r²SCAN predicts that KPtSe (space group P-6m2) has a density of 6.73 g/cm³, an energy above competing phases of 226 meV/atom, a cohesive energy of 3.69 eV/atom and a states at Fermi level of 0.59 per eV per atom.
r²SCAN predicts that FeNi3P2 (space group #224) has a density of 7.07 g/cm³, an energy above competing phases of 6 meV/atom, a cohesive energy of 4.70 eV/atom and a states at Fermi level of 0.54 per eV per atom.